First-principles data

ωB97M-V//ωB97X-D3(BJ) gives the gas-phase dissociation SnEt2Cl⁻ → SnEtCl⁻ + C2H5 (remark: not checked against measurements) a dissociation energy at 0 K of 2.31 eV.
PBEsol ΔSCF on r2SCAN+rVV10 geometries predicts that an O atom (bonded to H and C, and to Si of the surface) of intact adsorbed EtOH on dried amorphous SiO2 substrate with exposed, strained silicon sites and 1.4 × 10¹⁴ free OH groups per cm² (coverage 0.69 per nm²) (remark: not checked against measurements; one small patch, and a learned potential made the glass; the surface is metastable, as it has a lower form) has a core-level O 1s binding-energy shift (relative to O bonded to H and C in gaseous EtOH) of 2.33 eV.
DFT (r2SCAN) gives the Ni adatom on Ni/Si-terminated MnP-type NiSi(010) (ideal cut) (remark: not checked against measurements; its lowest form is Si vacancy plus Si on Ni's site plus 2 × Ni adatom; this ideal face wouldn't be stable in equilibrium) a Vineyard attempt frequency (across [100]) of 0.50 THz and a magnitude of the saddle's imaginary frequency (across [100]) of 2.9 THz.
B2GP-PLYP-D3(BJ)//ωB97X-D3(BJ) predicts that the gas-phase dissociative electron attachment e⁻ + Ta(NtBu)(NEt2) → Ta(NtBu) + NEt2⁻ (remark: not checked against measurements) has a thermochemical threshold energy at 0 K of 3.22 eV.
DFT (r2SCAN) gives a Zn atom (bonded to 4 O; 3.95 Å from the defect) at an O vacancy (charge 0; the missing O was bonded to 1 In, 1 Ga and 2 Zn; nearest metals Zn at 1.6 Å, In at 1.9 Å, Zn at 2.3 Å, Ga at 2.5 Å and Zn at 3.2 Å) in amorphous multicomponent oxide with In, Ga and Zn cations in a mole ratio of 1:1:2 (remark: not checked against measurements; a learned potential made the glass; it may ionize in a larger cell; includes a lasting rearrangement of the glass; with the core hole its sign may differ) an initial-state Zn 1s binding-energy shift (relative to its element's mean in the defect-free film) of 0.42 eV and an initial-state Zn 1s binding-energy shift (relative to the same atom without the defect) of -0.14 eV.
rev-vdW-DF2 on r2SCAN+rVV10 geometries gives one NO molecule in FSG (SiOF) with 7 at.% F (modeled as Si36F8O68) (at one cell's lowest site, centred 2.95 Å from the nearest atom of the undisturbed glass, closest contact N to O 2.88 Å) (remark: not checked against measurements; the glass is a bond-switching model; the search can miss sites where the gas takes an electron or reacts) a solution energy (from the free gas, negative if bound) of -0.26 eV.
r2SCAN on r2SCAN+rVV10 geometries gives an S atom (bonded to H and C, and to Hf of the surface; accepting an H bond from N) of intact adsorbed EtSH on aminated (001)-oriented monoclinic HfO2 with surface densities of 3.8 nm⁻² for bridging NH2 and 3.8 nm⁻² for bridging OH (coverage 0.95 per nm²) (remark: the surface is metastable, as it has a lower form) a Bader charge of S (ground state) of -0.03 e, a Bader charge of S (with the core hole, counting its charge) of -0.05 e and an adsorbate's gain of Bader electrons with the core hole (which overstates the charge transfer) of 0.16.
DFT (LDA) predicts that polar orthorhombic (Pca21) Hf0.25Zr0.75O2 with Ca on 3.12% of the cation sites and compensating vacancies on 1.56% of the O sites (stress-free, one quasi-random Zr24Hf7CaO63 cell, single domain, axis 1 the long one and 3 along the polarization as counted from fluorite) (remark: not checked against measurements) has an elastic constant C11 of 391 GPa, an elastic constant C22 of 385 GPa, an elastic constant C33 of 376 GPa, an elastic constant C23 of 133 GPa, an elastic constant C13 of 132 GPa and an elastic constant C12 of 164 GPa.
B2GP-PLYP-D3(BJ)//ωB97X-D3(BJ) gives electron-impact fragmentation of free [CuF]2 into the CuF⁺ cation and the CuF⁻ anion (remark: not checked against measurements; the double hybrid and the other functionals disagree) a thermochemical threshold energy at 0 K of 11.62 eV.
r2SCAN+rVV10 gives C_S defect in a free-standing 2H-WS2 monolayer (remark: such values missed their lab check) a transition level above valence band (0/-1) of 1.24 eV, a transition level below conduction band (0/-1) of 0.73 eV and a transition level relative to the vacuum level (0/-1) of -4.71 eV.
r2SCAN+rVV10 gives one Ag atom on defective free-standing monolayer 1H-MoS2 (a single V_S in the upper face) under 2% biaxial tension (where it lands from above) (remark: this method missed its lab check) a height above the sheet's mid-plane of 2.03 Å.
PBE0-D3(BJ) on r2SCAN+rVV10 geometries predicts that one HCl molecule in Si4O5N2 glass (at one cell's lowest site, centred 3.09 Å from the nearest atom of the undisturbed glass, closest contact H to O 1.89 Å) (remark: not checked against measurements; a learned potential made the glass; for the intact gas, which may also react with the glass) has a solution energy (from the free gas, negative if bound) of -0.47 eV.